| crystal | case | functional | remark | result |
|---|---|---|---|---|
| a-InGaZnO$_4$ (cooling rate 3 K/ps) | O atom (bonded to 1 In and 3 Zn; 2.92 Å from the defect) at an O vacancy with one H 2.9 Å away (charge -1; as H on metal; the missing O was bonded to 3 In; the metals nearest to the vacant site are In at 1.9 Å, In at 1.9 Å, In at 2.0 Å, Zn at 2.9 Å and Ga at 3.5 Å) | r2SCAN | not checked against measurements; a learned potential made the glass; metals trap two of the electrons, and in HSE06 such forms are almost never as stable as charge +1; includes a lasting rearrangement of the glass; without the cell's charged background, about 0.2 eV higher per unit of positive charge; with the core hole its sign may differ | initial-state O 1s core-level shift (CLS) from the mean O binding energy in the defect-free film -0.03 eV; initial-state chemical shift of the O 1s XPS binding energy from the same atom's defect-free value 0.29 eV |
| amorphous InGaZnO_x (In/Ga/Zn molar ratio 1/2/1) | O atom (bonded to 3 Ga; 3.30 Å from the defect) at an O vacancy holding one H (charge -1; as H on metal; the missing O was bonded to 1 In and 2 Zn; nearest metals Zn at 1.7 Å, Zn at 1.9 Å, In at 2.3 Å, Ga at 3.3 Å and Ga at 3.7 Å) | r2SCAN | not checked against measurements; a learned potential made the glass; metals trap two of the electrons, and in HSE06 such forms are almost never as stable as charge +1; without the cell's charged background, about 0.2 eV higher per unit of positive charge; with the core hole its sign may differ | initial-state O 1s core-level shift (CLS) from the mean O binding energy in the defect-free film 0.30 eV; initial-state chemical shift of the O 1s XPS binding energy from the same atom's defect-free value 0.21 eV |
| amorphous InGaZnO_x (In/Ga/Zn molar ratio 5/1/6) | O atom (bonded to 2 In and 2 Zn; 2.53 Å from the defect) at an O vacancy holding one H (charge -1; as H on metal; the missing O was bonded to 3 In and 1 Zn; nearest metals Zn at 1.7 Å, In at 1.9 Å, In at 2.7 Å, Zn at 3.1 Å and In at 3.2 Å) | r2SCAN | not checked against measurements; a learned potential made the glass; metals trap two of the electrons, and in HSE06 such forms are almost never as stable as charge +1; without the cell's charged background, about 0.2 eV higher per unit of positive charge; with the core hole its sign may differ | initial-state O 1s core-level shift (CLS) from the mean O binding energy in the defect-free film -0.50 eV; initial-state chemical shift of the O 1s XPS binding energy from the same atom's defect-free value -0.04 eV |
| In-Zn-O in the amorphous phase (In:Zn at. ratio 1:1) | O atom (bonded to 4 In; 2.47 Å from the defect) at interstitial H (charge +1; as a hydroxyl; nearest metals Zn at 2.2 Å, In at 2.6 Å, In at 2.7 Å, In at 2.7 Å and In at 2.9 Å) | r2SCAN | not checked against measurements; a learned potential made the glass; without the cell's charged background, about 0.2 eV higher per unit of positive charge; with the core hole its sign may differ | initial-state O 1s core-level shift (CLS) from the mean O binding energy in the defect-free film 0.27 eV; initial-state chemical shift of the O 1s XPS binding energy from the same atom's defect-free value -0.05 eV |
| amorphous In-Ga oxide (In:Ga = 1:5) | O atom (bonded to 3 Ga; 3.80 Å from the defect) at an O vacancy (charge 0; the missing O was bonded to 3 Ga; nearest metals Ga at 1.5 Å, Ga at 1.7 Å, Ga at 1.9 Å, Ga at 3.6 Å and Ga at 3.6 Å) | r2SCAN | not checked against measurements; a learned potential made the glass; with the core hole its sign may differ | initial-state O 1s core-level shift (CLS) from the mean O binding energy in the defect-free film 0.49 eV; initial-state chemical shift of the O 1s XPS binding energy from the same atom's defect-free value -0.09 eV |
| amorphous InGaZnO_x (In/Ga/Zn molar ratio 1/4/1) | O atom (neighbours Ga at 1.90 Å (which has 4 O), Ga at 1.91 Å (5 O), In at 2.18 Å (5 O)), pristine, quenched model 5 | r2SCAN | not checked against measurements; a learned potential made the glass | initial-state O 1s core-level shift (CLS) from the mean O binding energy in the defect-free film 0.38 eV |
| Ga-Zn-O in the amorphous phase (Ga:Zn at. ratio 1:1) | O atom (bonded to 1 Ga and 2 Zn; 2.90 Å from the defect) at an O vacancy (charge 0; the missing O was bonded to 1 Ga and 2 Zn; nearest metals Ga at 1.5 Å, Zn at 1.8 Å, Zn at 2.1 Å, Ga at 2.8 Å and Ga at 3.3 Å) | r2SCAN | not checked against measurements; a learned potential made the glass; with the core hole its sign may differ | initial-state O 1s core-level shift (CLS) from the mean O binding energy in the defect-free film -0.07 eV; initial-state chemical shift of the O 1s XPS binding energy from the same atom's defect-free value 0.08 eV |
| In-Zn-O in the amorphous phase (In:Zn at. ratio 1:5) | O atom (bonded to 4 Zn; 3.71 Å from the defect) at interstitial H (charge -1; as a hydroxyl; nearest metals Zn at 2.3 Å, Zn at 2.3 Å, Zn at 2.5 Å, Zn at 2.5 Å and In at 2.6 Å) | r2SCAN | not checked against measurements; a learned potential made the glass; it may ionize in a larger cell; metals trap two of the electrons, and in HSE06 such forms are almost never as stable as charge +1; without the cell's charged background, about 0.2 eV higher per unit of positive charge; with the core hole its sign may differ | initial-state O 1s core-level shift (CLS) from the mean O binding energy in the defect-free film 0.66 eV; initial-state chemical shift of the O 1s XPS binding energy from the same atom's defect-free value 0.33 eV |